- BeCd4Se5 (I-4): r2SCAN and r2SCAN+rVV10 (remark: signs depend on the cell's orientation) electronic contribution to the Pockels coefficient r41 -1.79 pm/V, electronic contribution to the Pockels coefficient r63 -1.81 pm/V, electronic contribution to the Pockels coefficient r51 -1.45 pm/V, electronic contribution to the Pockels coefficient r13 -1.46 pm/V
- Cu3VSe2S2 (Cmm2): r2SCAN meta-GGA (remark: signs depend on the cell's orientation) electronic contribution to the Pockels coefficient r33 0.63 pm/V, electronic contribution to the Pockels coefficient r23 0.47 pm/V, electronic contribution to the Pockels coefficient r51 -0.39 pm/V, electronic contribution to the Pockels coefficient r42 0.47 pm/V, electronic contribution to the Pockels coefficient r13 -0.38 pm/V
- La4O9Sr3 (Cc): r2SCAN meta-GGA (remark: signs depend on the cell's orientation) electronic contribution to the Pockels coefficient r11 0.44 pm/V, electronic contribution to the Pockels coefficient r13 0.03 pm/V, electronic contribution to the Pockels coefficient r33 0.17 pm/V, electronic contribution to the Pockels coefficient r31 -0.05 pm/V, electronic contribution to the Pockels coefficient r62 -0.07 pm/V, electronic contribution to the Pockels coefficient r21 -0.07 pm/V
- AsGaO3 (Cm): r2SCAN meta-GGA (remark: signs depend on the cell's orientation) electronic contribution to the Pockels coefficient r33 1.31 pm/V, electronic contribution to the Pockels coefficient r11 -1.02 pm/V, electronic contribution to the Pockels coefficient r21 -0.61 pm/V, electronic contribution to the Pockels coefficient r62 -0.64 pm/V, electronic contribution to the Pockels coefficient r53 -0.24 pm/V, electronic contribution to the Pockels coefficient r23 0.00 pm/V